Task: estimate the HSE03 result for TaIr2 (I41/amd).
Answer: density of states N(E) averaged over approximately E_F ± 0.4 eV 0.373 states/eV per atom

Q: What does r²SCAN give for LiUN2 (I41/amd)?
A: The density of states N(E) averaged over approximately E_F ± 0.4 eV is 0.285 states/eV per atom, the spin polarisation in the vicinity of the Fermi level is 96.24 % and the maximum spin magnetic moment on a single atom is 1.075 μB.

Task: estimate the HSE result for an In-for-Pd substitution (In_Pd) (site 1 of 4) in NbPd9Ag2 (P4/mmm) (1 in 18).
Answer: density of states N(E) averaged over approximately E_F ± 0.4 eV 0.509 states/eV per atom

Q: What does GGA-PBEsol give for Ca2Cu3InSn4 (P-4m2)?
A: The density of states N(E) averaged over approximately E_F ± 0.4 eV is 0.261 states/eV per atom.

Q: What does HISS give for Zn substituting for Pd (next to 7 Ge and 1 Pd) in Pd3Ge4 (R-3m) (1 in 12)?
A: The density of states N(E) averaged over approximately E_F ± 0.4 eV is 0.298 states/eV per atom.

Q: What does LDA give for Ta4W3Mo4 (C2/m)?
A: The density of states N(E) averaged over approximately E_F ± 0.4 eV is 0.539 states/eV per atom.

Q: What does HSE06+D3(BJ) give for a Ta-for-vanadium substitution (Ta_V) (site 1 of 2) in W2V2S7Se (P1) (1 in 4)?
A: The density of states N(E) averaged over approximately E_F ± 0.4 eV is 0.086 states/eV per atom, the spin polarisation in the vicinity of the Fermi level is -60.66 %, the total spin moment m_s of the cell is 3.94 μB and the maximum spin magnetic moment on a single atom is 1.182 μB.

Task: estimate the HSE result for Zr substituting for Al in γ-TiAl (P4/mmm) (1 in 16).
Answer: density of states N(E) averaged over approximately E_F ± 0.4 eV 0.631 states/eV per atom